First-principles data

HfN4W3 (space group Cmmm, no. 65) / DFT-r2SCAN / computed band gap 0.00 eV
Co3Fe4Pt (space group Im-3m, no. 229) / DFT (LDA) / magnetic moment 2.05 μB per atom
Zn2C (space group Fm-3m) / PET-MAD-S 1.6 (machine-learned potential) / isotropic shear modulus μ (Hill approximation) 72.69 GPa / Hill Young's modulus E_H 187.9 GPa / elastic tensor component C11 304.7 GPa / elastic tensor component C12 74.38 GPa / elastic tensor component C44 52.94 GPa / Poisson's ratio ν_H in the Hill approximation 0.293
Al4As2PSb (space group Pm, no. 6), -0.75% (010) biaxial strain / HSE06@PBE / computed band gap 1.55 eV